First-principles data

Within rev-vdW-DF2//r²SCAN+rVV10, the ligand transfer F* + BCl3 → Cl* + BFCl2, which hands Cl to a top Al atom (originally bonded to 3 O and 3 F; already with 1 Cl in place of as many F) on fluorinated α-Al₂O₃(0001) with 15.3×10¹⁴ F/cm² (surface unit cell of 1.37 nm²) (remark: not checked against measurements) is found to have an adsorption energy before reaction (negative if bound) of -0.28 eV and a reaction energy (from the separated reactants to the separated products, in the surface's lowest form found) of 0.72 eV.